r2SCAN+rVV10 gives a short-circuited W(110)/Hf₀.₅Zr₀.₅O₂(001)/W(110) capacitor with a polar Pca2_1 film (8 cation planes thick, ordered alloy, bcc W strained to fit the film, abrupt single-domain model, polarization counted from cubic fluorite, with 1/2 H added for each outermost cation at its top interface, polarized toward the top interface, planes counted from the interface that the polarization points away from) (remark: not checked against measurements) a PDOS of cation plane 7 at the Fermi level of 0.0070 per eV per cation and a PDOS of cation plane 8 at the Fermi level of 0.17 per eV per cation. r2SCAN+rVV10 gives a short-circuited Mo(110)/Hf₀.₅Zr₀.₅O₂(001)/Mo(110) capacitor with a polar Pca2_1 film (8 cation planes thick, ordered alloy, bcc Mo strained to fit the film, abrupt single-domain model, polarization counted from cubic fluorite, polarized from bottom to top, with one O vacancy between cation planes 3 and 4 from the bottom, on a site that is threefold in the bulk, one per 79 Å², neutral cell, planes counted from the interface that the polarization points away from) (remark: not checked against measurements; the defect is spread over several sites) a PDOS of cation plane 7 at the Fermi level of 0.0097 per eV per cation and a PDOS of cation plane 8 at the Fermi level of 0.17 per eV per cation. r2SCAN+rVV10 gives the short-circuited TiN(111)/Pca2_1-Hf₀.₅Zr₀.₅O₂(001)/TiN(111) heterostructure with each electrode terminated by its Ti plane (8 cation planes thick, ordered alloy, rock-salt TiN strained to fit the film, abrupt single-domain model, polarization counted from cubic fluorite, with 1/2 O removed for each outermost cation at its top interface, polarized toward the top interface, planes counted from the interface that the polarization points away from) (remark: not checked against measurements; the film became distorted at an interface) a PDOS of cation plane 7 at the Fermi level of 0.070 per eV per cation and a PDOS of cation plane 8 at the Fermi level of 0.40 per eV per cation.